When the (100) surface of ZnIn2GeN4 in I-42m (9.5 Å film) is calculated with HISS, the ionization potential is 6.63 eV. When a (100)-oriented surface of Ag2TeS in Cmc21 (4.4 Å thick film) is calculated with DFT-PBEsol, the ionization potential is 4.90 eV.